First-principles data

gaseous Mo(N(CH3)2)Br3 was studied in r2SCAN-D4//ωB97X-D3(BJ) (remark: the singlet is spin-contaminated, so the true gap may be twice this), where its spin-state splitting (singlet minus triplet) equals 35.1 kJ mol⁻¹.
Within r²SCAN, a missing Ti atom (VTi) in rutile TiO2 (P42/mnm) (spin state with total moment 0 μB for defect charge -2 and 1 μB for defect charge -3, metastable form of the defect at charge -3) (remark: one charge is never the lowest (negative U); one charge would lose its carrier to a band; depends on the cell's size; such barriers missed their lab check, and real ones can be far lower) is found to have a classical barrier for electron capture at charge state -2 (configuration-coordinate diagram) of 0.11 eV and a Marcus barrier for electron capture in charge state -2 of 0.11 eV.
Within HSE06, an O vacancy in amorphous In-Y oxide (In:Y = 5:1) (mean over 5 sites with 4 In around the O site) (remark: a learned potential made the glass; not checked against measurements; the RPA puts such levels lower in energy; some of its traps are shallow in r2SCAN, and may ionise in a larger cell; leaves out sites that trap nothing; at some sites another trap is over 1 eV lower) is found to have a charge-state transition level (2+/0) under the CBM of -0.30 eV, a +2/0 defect level depth below the conduction band edge (positive = below E_C), after any hop to a lower-energy site in each charge state of -0.37 eV and a +2/0 thermodynamic charge-state transition level below the conduction band minimum, one site for both charges of -0.02 eV.
Within r²SCAN, an O atom (bonded to 2 Ga and 1 Zn; 3.48 Å from the defect) at an O vacancy (charge +2; the missing O was bonded to 1 In, 1 Ga and 1 Zn; nearest metals Zn at 2.4 Å, Ga at 2.8 Å, In at 2.9 Å, Ga at 3.1 Å and Ga at 3.2 Å) in amorphous phase of In-Ga-Zn-O with 1:2:1 cation stoichiometry (remark: such values missed their lab check; a learned potential made the glass) is found to have a C_Q(¹⁷O) of 4.43 MHz and an asymmetry parameter η of the electric field gradient tensor of 0.32.
A surface Zr atom (bonded to 6 O and H; 1.8 Å below the adsorbate-free surface's top heavy atom) beside intact adsorbed SiH2(NEt2)2 on hydroxylated monoclinic ZrO2 (-111) facet with 4.5 μ-OH groups per nm² (coverage = 0.75/nm2) was studied in r2SCAN ΔSCF on r2SCAN+rVV10 geometries (remark: its lab check passed, but had no case like this; its calibration, in a metal, may not carry over; a bond of the surface opens; less sure for a transition metal in a compound), where its binding energy E_b of the zirconium 3d5/2 level with respect to the vacuum level of the surface without adsorbates (calibrated to one measured line) equals 186.19 eV.
Within r2SCAN+rVV10, aniline adsorbed on bare amorphous Al2O3 (coverage 0.90 × 10¹⁴ cm⁻², molecular state) (remark: not checked against measurements; one small patch, and a learned potential made the glass) is found to have a ΔE_ads (negative means binding) of -1.80 eV.
Vacancy-mediated migration of Ir in cubic NbC (Fm-3m) (on the C sublattice, in a pair with one C vacancy) was studied in optB86b-vdW on r2SCAN geometries (remark: the same calculation in r2SCAN missed its lab check), where its extrinsic diffusion activation energy (fixed vacancy concentration) equals 2.69 eV.
P on the C site adjacent to vanadium on the Si site in 4H-SiC (4H polytype, charge +2, on the C site with 4 Si at 1.89 Å and the Si site with 4 C at 1.88 to 1.89 Å, atom: C with 3 Si at 1.89 to 1.92 Å and 1 V at 1.90 Å, 1.9 Å from the defect) was studied in HSE06 ΔSCF on r2SCAN geometries (remark: such values missed their lab check), where its C 1s XPS chemical shift vs. the equivalent site in the defect-free crystal equals 0.85 eV and its C 1s core-level binding energy shift relative to the average over C sites in the perfect crystal equals 0.82 eV.
Ge migration by the vacancy mechanism in rutile SnO2 (P42/mnm) (path: the lowest for long-range travel, on Sn's site, paired with a vacancy of Sn, charge -4) was studied in r²SCAN (remark: depends on the cell's size; a rival form or path lies close; not checked against measurements), where its activation volume for migration (positive when the barrier increases with pressure) equals 11.0 Å^3, its strain derivative of the migration barrier for biaxial strain in the (001) plane (tensile positive) equals -234 meV/%, its (∂E_m/∂ε)_min over orientations, uniaxial stress along [100], tension positive equals -58 meV/% and its maximum strain derivative of the migration barrier over orientations, uniaxial stress along [100] (tensile strain positive) equals -36 meV/%.
Within harmonic transition-state theory on RPBE//rev-vdW-DF2, adsorbed CuI splitting into Cu* and I* on the Al-terminated θ-CuAl2 (001) facet precovered with 6.8 CH3 per nm² (supercell area of 1.46 nm²) (remark: the surface itself rearranges; the layer rearranges into a higher form than its reference, and a lower one may exist; an adsorbed atom has sunk below the surface; no saddle, as the path falls straight to the products) is found to have a lg(k_rev/s⁻¹) at 300 °C, site-normalised, unit coverages of 10.3.
Within ωB97M-V/C-PCM//B3LYP-D4, the aqueous oxidation of the Si-As bond of SiF3-AsH2 (a cluster model of arsenic-doped silicon) by H2O2 (3 further explicit waters, etchant at 1 mol/L, multistep oxidation) (remark: this method missed its lab check) is found to have a Gibbs energy change ΔG for forming the prereaction complex from the separated reactants at 25 °C of 35.0 kJ mol⁻¹, a free energy of TS1 (Si–O formation with H transfer) relative to the isolated reactants at 25 °C of 47.3 kJ mol⁻¹, a Gibbs energy of the addition intermediate at 25 °C measured from the isolated reactants of 42.9 kJ mol⁻¹, a Gibbs free energy change from the free reactants to the second transition state (As–O bond forms as the Si–As and O–O bonds break and hydrogen is transferred) at 25 °C of 75.8 kJ mol⁻¹ and a ΔG_PC relative to isolated reactants (T = 25 °C) of -364.2 kJ mol⁻¹.
Within HISS, Ge on Al's site next to a vacancy of N in wurtzite AlN (P63mc) (net spin 0 μB at charge -2 and 1 μB at charge -3) (remark: this method missed its lab check) is found to have a charge-state transition level (2-/3-) referenced to the VBM of 5.21 eV and a charge-state transition level (2-/3-) under the CBM of 1.40 eV.
An O atom (bonded to 1 Ga and 3 Zn; 2.86 Å from the defect) at an O vacancy holding one H (charge -1; as H on metal; the missing O was bonded to 4 Zn; nearest metals Zn at 1.6 Å, Zn at 1.8 Å, Zn at 1.8 Å, Zn at 2.3 Å and Zn at 3.1 Å) in amorphous phase of In-Ga-Zn-O with 1:3:6 cation stoichiometry was studied in r²SCAN (remark: such values missed their lab check; a learned potential made the glass; metals trap two of the electrons, and in HSE06 such forms are almost never as stable as charge +1), where its C_Q(¹⁷O) equals 2.62 MHz and its asymmetry parameter η of the electric field gradient tensor equals 0.13.
the gas-phase protolysis Ir(MeCp)(chd) + HBr → Ir(chd)Br + MeCpH (MeCpH: 1-methylcyclopentadiene, chd: 1,3-cyclohexadiene) was studied in PW6B95-D3(BJ)//ωB97X-D3(BJ) (remark: the same calculation in ωB97M-V missed its lab check on transition metals' reaction enthalpies), where its enthalpy of reaction at 298 K equals 85.7 kJ mol⁻¹.
Ag diffusion in fcc Ir (bulk) was studied in RPBE (remark: the same calculation in r2SCAN missed its lab check), where its activation energy of diffusion, E_a, with any defect formation energy included equals 3.78 eV.
A recoiling Si atom in Si2N2O (sinoite structure, c < b < a, PKA bonded to 3 N and 1 O, 200-atom cell, 0 K, recoil along [0.4 -1 0.14], 32° from the nearest bond direction, impact parameter 0.5 Å to the Si atom 3.0 Å ahead, single trajectory at E_PKA = 56.3 eV) was studied in r2SCAN molecular dynamics, where its PKA kinetic energy at t = 413.24 fs equals 0.19 eV.
A Si atom (bonded to 4 O) of intact adsorbed Si(OEt)4 on Mo(110) with half a monolayer of O adsorbed at three-fold hollows in a (2×1) pattern (coverage = 0.89/nm2) was studied in r2SCAN ΔSCF on r2SCAN+rVV10 geometries (remark: its lab check passed, but had no case like this; at best metastable, as a reacted form is lower), where its Si 2p3/2 core-level binding energy (CLBE, Fermi-level reference, aligned to one measured peak) equals 103.01 eV.
a C dangling bond back-bonded to three Si atoms near the interface of SiO2 on the polar faces of 4H-SiC (model 3) (0.8 Å into the 4H-SiC from interface 2, the C face, (000-1), of 4H-SiC against SiO2, total charge 0, reaction: C• + H2 → C-H + H) was studied in RPBE (remark: one path at one site in one model; the same calculation in HSE06 missed its lab check), where its barrier for the forward reaction equals 0.17 eV, its E_a,rev equals 0.14 eV and its ΔE = E_final − E_initial equals 0.03 eV.
Within PBEsol, the band of the O-H stretch of weakly hydrogen-bonded OH bonded to Si (3 modes per cell) at the reacting site after the step O-SiMe3* + SiCl4 → O-SiCl3* + SiMe3Cl (earlier: SiMe3(NMe2) binds at O-H and loses NMe2 as HNMe2) on SiO2(101) (α-cristobalite, 4.9 single silanols/nm²) (1.6 nm² surface cell) (remark: the product may have lower forms) is found to have an average length of the stretching bonds of 0.979 Å.
the reactant complex for gas-phase oxidative addition of Cl2 to PtCl2(CO) to give PtCl4(CO) (spin singlet) was studied in PW6B95-D3(BJ)//ωB97X-D3(BJ) (remark: not checked against measurements), where its enthalpy relative to the separated reactants at 298 K equals -71.2 kJ mol⁻¹.
Within LAK on r2SCAN geometries, an O atom (bonded to 3 In and 1 Zn; 3.21 Å from the defect) at interstitial H (charge +1; as a hydroxyl; nearest metals In at 2.5 Å, In at 2.6 Å, Zn at 2.6 Å, In at 2.7 Å and Zn at 2.7 Å) in amorphous In-Ga-Zn oxide (In:Ga:Zn = 5:1:3) (remark: such values missed their lab check; a learned potential made the glass) is found to have a C_Q(¹⁷O) of 1.86 MHz.
An In atom (with a share of the trapped electrons; neighbours O at 2.16, 2.25, 2.28 and 2.31 Å; nearest metal Zn at 3.08 Å; 3.91 Å from the defect) at interstitial H (charge -1; as a hydroxyl; nearest metals In at 2.6 Å, In at 2.7 Å, Ga at 2.7 Å, In at 2.8 Å and In at 3.0 Å) in amorphous phase of In-Ga-Zn-O with 2:1:2 cation stoichiometry was studied in r²SCAN (remark: not checked against measurements; a learned potential made the glass; it may ionize in a larger cell; metals trap two of the electrons, and in HSE06 such forms are almost never as stable as charge +1; includes a lasting rearrangement of the glass; without the cell's charged background, about 0.2 eV higher per unit of positive charge; with the core hole its sign may differ), where its initial-state In 1s core-level binding energy shift relative to the In average in the defect-free film equals 0.40 eV and its change in the atom's initial-state In 1s binding energy on introducing the defect equals -0.16 eV.
Within r²SCAN, Ti on the Mg site adjacent to a H interstitial (Ti_Mg–H_i) in cubic MgO (Fm-3m) (charge +1, atom: O with 1 Ti at 2.10 Å and 5 Mg at 2.13 to 2.21 Å, 2.1 Å from the defect) is found to have an O Bader charge q (ground state) of -1.57 e and a defect-induced change in the Bader charge on oxygen of 0.10 e.
One He atom in Na2Si2O5 glass (at one cell's bottleneck, in a ring of 2 Na, 4 Si and 6 O atoms, centred 1.56 Å from the nearest atom of the undisturbed glass, closest contact He to Na 2.22 Å) was studied in rev-vdW-DF2 on r2SCAN+rVV10 geometries (remark: not checked against measurements; a learned potential made the glass; bonds of the glass change), where its permeation activation energy E_P (maximum along the most favorable pathway through the glass, measured from the free gas) equals 0.67 eV and its migration energy E_m (deepest site to the peak of the lowest-barrier path across the glass) equals 0.68 eV.
The reaction Hf(NMe2)* + F* + Ga(NMe2)3(g) → Hf(NMe2)2* + GaF(NMe2)2(g) at a top Hf atom (originally bonded to 6 F; already out on the surface, 6.3 Å from its lattice site) on F-covered monoclinic HfO2(-111), 18.3 F atoms/nm² (after surface restructuring, in a cell of 1.31 nm²) was studied in ωB97M-V//r2SCAN+rVV10 (remark: not checked against measurements; includes a rearrangement of the surface; the surface has many rebuilt forms, and lower ones may exist; the surface is metastable, as it has a lower form), where its energy change on ligand uptake equals 0.30 eV.
An O atom (neighbours Ga at 1.81 Å (which has 4 O), Zn at 1.90 Å (4 O), Zn at 1.92 Å (4 O)) in amorphous Ga-Zn-O with Ga:Zn = 1:5 (pristine structure from quench run 6, 1 eV line broadening, absolute energy scale set by the measured peak of ZnO) was studied in r2SCAN with a full core hole (remark: such values missed their lab check; a learned potential made the glass), where its oxygen K-edge XAS onset (0.25 Mb cross-section threshold) equals 532.50 eV, its E_centroid (O K-edge XAS, 528–548 eV) equals 538.77 eV, its O K-edge NEXAFS peak position (1st of 3) equals 535.9 eV, its energy of the 2nd of 3 peaks in the O K-edge XANES equals 537.5 eV and its O K-edge XAS peak energy E_peak (3rd of 3) equals 545.3 eV.
F on the O site adjacent to Si on the La site (FO–SiLa) in hexagonal La2O3 (charge 0, at a 4-fold site of O, C1 but nearly Cs symmetry, local vibrational mode: the 2nd highest of 2) was studied in PBEsol at r2SCAN's lattice (remark: its lab check passed, but had no case like this), where its harmonic frequency equals 622 cm⁻¹.
Within DD-r2SCAN, Ca on the Ga site adjacent to a missing O atom (CaGa–VO) in beta-Ga2O3 (6 O around the Ga site (mean 2.00 Å) and 3 Ga around the O site (mean 1.87 Å), M = 1 μ_B for charge 0, 0 μ_B for charge -1, charge 0 in its metastable form) (remark: one charge is never the lowest (negative U); the host also self-traps holes; such values missed their lab check) is found to have a PL band width W(0 K) for hole capture by the -1 state of 0.53 eV.
Within transition-state theory on r2SCAN+rVV10, a lone W adatom on the In-alloyed Cu(111) surface, with In in 25% of top-layer sites (remark: not checked against measurements; the adatom is metastable, as it's lower once it enters or rearranges the surface; functionals disagree on its spin; the added element's arrangement is assumed; the prefactor is assumed, and may be tenfold off) is found to have a site-exchange rate per path with a top-layer atom, 25 °C of 0.030 s⁻¹, a site-exchange rate per path with a top-layer atom, 100 °C of 18 s⁻¹, a site-exchange rate per path with a top-layer atom, 250 °C of 25000 s⁻¹ and a site-exchange rate per path with a top-layer atom, 400 °C of 1.4e+06 s⁻¹.
the reaction AlH3(N(CH3)3)* → AlH2(N(CH3)3)* + H* on Al/Ni-terminated NiAl(110) precovered with 3.2 PF3 per nm² (supercell area of 0.94 nm²) was studied in harmonic transition-state theory on rev-vdW-DF2 (remark: this method missed its lab check on clean surfaces' barriers; may be too fast, as any rise to the separated fragments isn't counted), where its base-10 logarithm of the forward reaction rate constant in s⁻¹ at 200 °C equals 13.0, its base-10 logarithm of the forward reaction rate constant in s⁻¹ at 300 °C equals 13.0, its base-10 logarithm of the forward reaction rate constant in s⁻¹ at 400 °C equals 13.0 and its log10 of the reactive sticking probability at 300 °C, assuming no blocking by the layer equals 0.0.
the reaction cyclo[CH2CHCHCHCHCH]* → C6H6* + H* on Si/Ti-terminated Ti5Si3(0001) was studied in RPBE//rev-vdW-DF2 (remark: not checked against measurements; the program warned about an electronic state), where its reaction energy with each species adsorbed separately equals -1.25 eV.
Within DD-r2SCAN, Cd on Ga's site next to Cd on Ga's site in wurtzite GaN (P63mc) (net spin 3 μB at charge +1 and 2 μB at charge 0) (remark: the spin is unsure; from an extrapolated curve; such values missed their lab check) is found to have an energy released on relaxing charge state +1 from the equilibrium geometry of charge state 0 to its own of 0.33 eV and a mean number of phonons emitted (Huang–Rhys factor) on relaxing in charge state +1 from the charge 0 geometry of 8.1.